First-principles data

Formula & Case & Theory & (S²σ/τ)_max at T = 300 K [×10¹⁰ W/(m K² s)] & (S²σ/τ)_max at T = 600 K [×10¹⁰ W/(m K² s)] & (S²σ/τ)_max at T = 900 K [×10¹⁰ W/(m K² s)] \\
\hline
chalcopyrite Ga0.5Al0.5P & conduction electrons & r2SCAN+SOC & 11 & 32 & 67 \\